DFT results

Compound, Case, Functional, Remark, "Adsorption energy for molecular (undissociated) adsorption, negative if favorable [eV]"
Ru(0001) (clean surface), "tris(tert-butoxy)(hydroxy)silane adsorbed on a full inhibitor layer of (dimethylamino)trimethylsilane (bound by SiMe3(NMe2) → SiC5H14N* + ½ H2; 1.9 per nm²), less one molecule per cell,, 1.57 nm² cell", r2SCAN+rVV10, not checked against measurements, -1.16